Calculated properties

Q: What does LAK give for Ba1 Mg1 O6 Re1 Sr1 (F$\bar{4}$3m, #216)?
A: The electronic density of states near the Fermi level (within about 0.2 eV) is 0.361 states/eV per atom, the spin polarisation of the electronic states near the Fermi level is 100 % and the maximum local spin moment is 0.954 μB.

Task: estimate the rev-vdW-DF2 result for CsCl-type ScPt.
Answer: electronic density of states near the Fermi level (within about 0.2 eV) 0.588 states/eV per atom, Fermi-surface average of v$_F$ 7.577 10⁵ m/s, arithmetic mean of the Voigt and Reuss shear moduli 44.77 GPa, Hill Young's modulus E$_H$ 121.8 GPa, elastic stiffness c11 185.3 GPa and elastic stiffness c12 125.2 GPa

Q: What does PBE give for La1 Mn1 O4 Y1 (I4mm, #107)?
A: The electronic density of states near the Fermi level (within about 0.2 eV) is 0.359 states/eV per atom, the spin polarisation of the electronic states near the Fermi level is -63.50 % and the maximum local spin moment is 3.232 μB.

Task: estimate the PBEsol result for PtCo5Si3 (Amm2) (on the lattice of PtPd5Si3).
Answer: electronic density of states near the Fermi level (within about 0.2 eV) 1.261 states/eV per atom, spin polarisation of the electronic states near the Fermi level -80.30 % and maximum local spin moment 1.329 μB